Computed values

Task: estimate the r²SCAN result for Zr on Hf's site next to a vacancy of O in monoclinic HfO2 in P21/c (charge -2, on the O site with 4 Hf at 2.14 to 2.25 Å) (remark: such values missed their lab check; the ground state's spin is unsure).
Answer: initial-state chemical shift of the oxygen 1s binding energy, referenced to the perfect lattice, for the atom with the higher value of 2 distinct kinds lying 3.1 Å from the centre of the defect -0.42 eV, initial-state O 1s BE shift vs. the perfect crystal (avg. of 2 atoms, 3.2 Å from defect center) -0.33 eV, O 1s initial-state CLS (binding-energy scale, perfect-crystal reference) of one atom at a distance of 3.4 Å from the defect centre -0.46 eV, O 1s initial-state CLS (binding-energy scale, perfect-crystal reference) of one atom at a distance of 3.8 Å from the defect centre -0.30 eV and O 1s initial-state CLS (binding-energy scale, perfect-crystal reference) of one atom at a distance of 4.3 Å from the defect centre -0.54 eV